DFT results

Compound & Space group & Method & Result \\
\hline
B4 Co1 Fe2 Mn1 & Imm2, no. 44 & r2SCAN & largest site-resolved magnetic moment 2.41 μ_B; magnetic polarization J 0.00 T; unsigned degree of spin polarisation at EF 0.0 %; energy of the lowest non-ferromagnetic order relative to the ferromagnetic state -6.5 meV per magnetic atom \\
Na1 O8 V1 W2 & P2, no. 3 & r2SCAN+U & largest site-resolved magnetic moment 1.52 μ_B; magnetic polarization J 0.00 T; energy of the lowest non-ferromagnetic order relative to the ferromagnetic state -1 meV per magnetic atom \\